Calculated properties

When a neutral O interstitial in MoAl2 (P4/mmm) (36-atom cell) is calculated with GGA-PBE, the average DOS within approximately ±0.4 eV of the Fermi level is 0.420 states/eV per atom.

We ran PW91 on tetragonal ZrGeSb (P4/nmm) and found that its average DOS within approximately ±0.4 eV of the Fermi level is 0.357 states/eV per atom.

We ran r²SCAN on Sb(Sn) in trigonal SnGe4Si (P3m1) (1 out of 4) and found that its average DOS within approximately ±0.4 eV of the Fermi level is 0.148 states/eV per atom.

When trigonal HfWCN (P3m1) is calculated with revPBE, the average DOS within approximately ±0.4 eV of the Fermi level is 0.371 states/eV per atom.